First-principles data

We ran RPBE on rescaled rev-vdW-DF2 geometries on substitutional S at a lattice site 0.7 Å below the stepped Rh(211) surface (off-site relaxation of S) (remark: the same calculation in rev-vdW-DF2 missed its lab check on pure metals; metastable, as a structure with a displaced host atom lies over 1 eV lower) and found that its energy to replace one rhodium atom with sulfur, using gaseous H2S minus H2 as the source and solid rhodium as the sink is -0.47 eV.

We ran rev-vdW-DF2 on In_W in W(110) (site depth 4.4 Å) (remark: this method missed its lab check on pure metals) and found that its substitution energy E_sub with InH3 gas minus 3/2 H2 as the In reservoir and solid W as the W reservoir is -0.17 eV.